{"formula": "ZnTeF6", "sg": "R-3", "xc": "r2SCAN", "Pugh's ductility index (B/G)": 0.95, "speed of sound (longitudinal) [km/s]": 3.23, "transverse acoustic velocity [km/s]": 2.14, "Debye velocity [km/s]": 2.34, "T_Debye [K]": 286, "amorphous limit of the lattice thermal conductivity [W/(m·K)]": 0.71}
{"formula": "Al4PtB", "sg": "I4_1/amd, no. 141", "xc": "r2SCAN", "remark": "metallic, and in good metals electrons carry most of the heat", "Pugh's ductility index (B/G)": 2.01, "speed of sound (longitudinal) [km/s]": 6.23, "transverse acoustic velocity [km/s]": 3.41, "Debye velocity [km/s]": 3.80, "T_Debye [K]": 457, "amorphous limit of the lattice thermal conductivity [W/(m·K)]": 1.2}
{"formula": "ZnFe3N", "sg": "R-3m, no. 166", "xc": "r2SCAN", "remark": "metallic, and in good metals electrons carry most of the heat", "Pugh's ductility index (B/G)": 2.18, "speed of sound (longitudinal) [km/s]": 6.05, "transverse acoustic velocity [km/s]": 3.23, "Debye velocity [km/s]": 3.61, "T_Debye [K]": 481, "amorphous limit of the lattice thermal conductivity [W/(m·K)]": 1.4}
{"formula": "MoMg3N4", "sg": "Pmn2_1, no. 31", "xc": "r2SCAN", "Pugh's ductility index (B/G)": 2.16, "speed of sound (longitudinal) [km/s]": 7.54, "transverse acoustic velocity [km/s]": 4.03, "Debye velocity [km/s]": 4.51, "T_Debye [K]": 574, "amorphous limit of the lattice thermal conductivity [W/(m·K)]": 1.6}
{"formula": "barium germanate (BaGeO3)", "sg": "C2/c, no. 15", "xc": "r2SCAN", "Pugh's ductility index (B/G)": 3.17, "speed of sound (longitudinal) [km/s]": 4.46, "transverse acoustic velocity [km/s]": 2.10, "Debye velocity [km/s]": 2.37, "T_Debye [K]": 277, "amorphous limit of the lattice thermal conductivity [W/(m·K)]": 0.74}
{"formula": "Mg2Ag2AsO6", "sg": "C2/m, no. 12", "xc": "r2SCAN", "remark": "metallic, and in good metals electrons carry most of the heat", "Pugh's ductility index (B/G)": 2.24, "speed of sound (longitudinal) [km/s]": 5.06, "transverse acoustic velocity [km/s]": 2.68, "Debye velocity [km/s]": 2.99, "T_Debye [K]": 387, "amorphous limit of the lattice thermal conductivity [W/(m·K)]": 1.1}
{"formula": "W2Ir9Pd", "sg": "P4/mmm", "xc": "r2SCAN", "remark": "metallic, and in good metals electrons carry most of the heat", "Pugh's ductility index (B/G)": 1.69, "speed of sound (longitudinal) [km/s]": 5.45, "transverse acoustic velocity [km/s]": 3.13, "Debye velocity [km/s]": 3.48, "T_Debye [K]": 425, "amorphous limit of the lattice thermal conductivity [W/(m·K)]": 1.1}
{"formula": "C6H6CoNO3P", "sg": "P-1, no. 2", "xc": "r²SCAN+rVV10", "Pugh's ductility index (B/G)": 2.12, "speed of sound (longitudinal) [km/s]": 3.83, "transverse acoustic velocity [km/s]": 2.06, "Debye velocity [km/s]": 2.30, "T_Debye [K]": 320, "amorphous limit of the lattice thermal conductivity [W/(m·K)]": 0.97}
{"formula": "Pt9RuMg2", "sg": "P4/mmm, no. 123", "xc": "r2SCAN", "remark": "metallic, and in good metals electrons carry most of the heat", "Pugh's ductility index (B/G)": 2.32, "speed of sound (longitudinal) [km/s]": 4.43, "transverse acoustic velocity [km/s]": 2.32, "Debye velocity [km/s]": 2.59, "T_Debye [K]": 312, "amorphous limit of the lattice thermal conductivity [W/(m·K)]": 0.82}
{"formula": "GaPtNiY", "sg": "P6_3mc, no. 186", "xc": "r2SCAN", "remark": "metallic, and in good metals electrons carry most of the heat", "Pugh's ductility index (B/G)": 2.58, "speed of sound (longitudinal) [km/s]": 4.13, "transverse acoustic velocity [km/s]": 2.09, "Debye velocity [km/s]": 2.34, "T_Debye [K]": 268, "amorphous limit of the lattice thermal conductivity [W/(m·K)]": 0.68}
{"formula": "ZnAuBa2", "sg": "Amm2, no. 38", "xc": "r2SCAN", "remark": "metallic, and in good metals electrons carry most of the heat", "Pugh's ductility index (B/G)": 3.51, "speed of sound (longitudinal) [km/s]": 2.26, "transverse acoustic velocity [km/s]": 1.03, "Debye velocity [km/s]": 1.16, "T_Debye [K]": 106, "amorphous limit of the lattice thermal conductivity [W/(m·K)]": 0.23}
{"formula": "V5CuO12", "sg": "C2, no. 5", "xc": "r²SCAN+U", "Pugh's ductility index (B/G)": 2.18, "speed of sound (longitudinal) [km/s]": 5.70, "transverse acoustic velocity [km/s]": 3.04, "Debye velocity [km/s]": 3.40, "T_Debye [K]": 428, "amorphous limit of the lattice thermal conductivity [W/(m·K)]": 1.2}
{"formula": "Ag4Mg6Ca", "sg": "P-6m2, no. 187", "xc": "r2SCAN", "remark": "metallic, and in good metals electrons carry most of the heat", "Pugh's ductility index (B/G)": 3.18, "speed of sound (longitudinal) [km/s]": 4.12, "transverse acoustic velocity [km/s]": 1.94, "Debye velocity [km/s]": 2.18, "T_Debye [K]": 233, "amorphous limit of the lattice thermal conductivity [W/(m·K)]": 0.57}
{"formula": "PdZr2Si2", "sg": "C2/m, no. 12", "xc": "r2SCAN", "remark": "metallic, and in good metals electrons carry most of the heat", "Pugh's ductility index (B/G)": 1.84, "speed of sound (longitudinal) [km/s]": 6.43, "transverse acoustic velocity [km/s]": 3.61, "Debye velocity [km/s]": 4.02, "T_Debye [K]": 465, "amorphous limit of the lattice thermal conductivity [W/(m·K)]": 1.1}
{"formula": "BaZnC2N4", "sg": "Pbca, no. 61", "xc": "r2SCAN", "Pugh's ductility index (B/G)": 2.33, "speed of sound (longitudinal) [km/s]": 4.44, "transverse acoustic velocity [km/s]": 2.32, "Debye velocity [km/s]": 2.60, "T_Debye [K]": 312, "amorphous limit of the lattice thermal conductivity [W/(m·K)]": 0.82}
{"formula": "Mg2Pd4GaSn", "sg": "R-3m", "xc": "r2SCAN", "remark": "metallic, and in good metals electrons carry most of the heat", "Pugh's ductility index (B/G)": 2.81, "speed of sound (longitudinal) [km/s]": 4.68, "transverse acoustic velocity [km/s]": 2.30, "Debye velocity [km/s]": 2.58, "T_Debye [K]": 306, "amorphous limit of the lattice thermal conductivity [W/(m·K)]": 0.82}
{"formula": "LaAsS", "sg": "Pnma", "xc": "r2SCAN", "remark": "metallic, and in good metals electrons carry most of the heat", "Pugh's ductility index (B/G)": 1.59, "speed of sound (longitudinal) [km/s]": 4.97, "transverse acoustic velocity [km/s]": 2.90, "Debye velocity [km/s]": 3.22, "T_Debye [K]": 332, "amorphous limit of the lattice thermal conductivity [W/(m·K)]": 0.72}
{"formula": "silicon (Si)", "sg": "Cm, no. 8", "expt.": "Si (Fd-3m): transverse speed of sound = 5.84 km/s (approximate); Si (cubic, Fd-3m): longitudinal speed of sound = 8.98 km/s (0 K); Si (phase not stated): Debye temperature = 645 K (low-temperature value)", "xc": "r2SCAN", "Pugh's ductility index (B/G)": 1.72, "speed of sound (longitudinal) [km/s]": 8.43, "transverse acoustic velocity [km/s]": 4.82, "Debye velocity [km/s]": 5.36, "T_Debye [K]": 575, "amorphous limit of the lattice thermal conductivity [W/(m·K)]": 1.3}
{"formula": "HgCs2SiTe4", "sg": "I-42m, no. 121", "xc": "r²SCAN+rVV10", "Pugh's ductility index (B/G)": 2.09, "speed of sound (longitudinal) [km/s]": 2.41, "transverse acoustic velocity [km/s]": 1.30, "Debye velocity [km/s]": 1.45, "T_Debye [K]": 129, "amorphous limit of the lattice thermal conductivity [W/(m·K)]": 0.25}
{"formula": "hydrogen sulphide (H2S)", "sg": "Pbcm, no. 57", "expt.": "H2S (phase not stated): Debye temperature = 130 K (calorimetric, from low-temperature heat capacity)", "xc": "r²SCAN+rVV10", "Pugh's ductility index (B/G)": 1.94, "speed of sound (longitudinal) [km/s]": 3.26, "transverse acoustic velocity [km/s]": 1.80, "Debye velocity [km/s]": 2.01, "T_Debye [K]": 248, "amorphous limit of the lattice thermal conductivity [W/(m·K)]": 0.66}
{"formula": "InYLa", "sg": "P6_3/mmc, no. 194", "xc": "r2SCAN", "remark": "metallic, and in good metals electrons carry most of the heat", "Pugh's ductility index (B/G)": 1.78, "speed of sound (longitudinal) [km/s]": 3.66, "transverse acoustic velocity [km/s]": 2.07, "Debye velocity [km/s]": 2.30, "T_Debye [K]": 219, "amorphous limit of the lattice thermal conductivity [W/(m·K)]": 0.44}
{"formula": "FeMnLiF6", "sg": "P321, no. 150", "xc": "r²SCAN+U", "Pugh's ductility index (B/G)": 2.12, "speed of sound (longitudinal) [km/s]": 5.96, "transverse acoustic velocity [km/s]": 3.21, "Debye velocity [km/s]": 3.58, "T_Debye [K]": 477, "amorphous limit of the lattice thermal conductivity [W/(m·K)]": 1.4}
{"formula": "In3Pd2Ti2Sc", "sg": "Amm2, no. 38", "xc": "r2SCAN", "remark": "metallic, and in good metals electrons carry most of the heat", "Pugh's ductility index (B/G)": 2.24, "speed of sound (longitudinal) [km/s]": 4.72, "transverse acoustic velocity [km/s]": 2.50, "Debye velocity [km/s]": 2.80, "T_Debye [K]": 313, "amorphous limit of the lattice thermal conductivity [W/(m·K)]": 0.77}
{"formula": "Ga2Sr5Sb", "sg": "I4/mcm, no. 140", "xc": "r2SCAN", "remark": "metallic, and in good metals electrons carry most of the heat", "Pugh's ductility index (B/G)": 1.53, "speed of sound (longitudinal) [km/s]": 3.61, "transverse acoustic velocity [km/s]": 2.14, "Debye velocity [km/s]": 2.37, "T_Debye [K]": 215, "amorphous limit of the lattice thermal conductivity [W/(m·K)]": 0.41}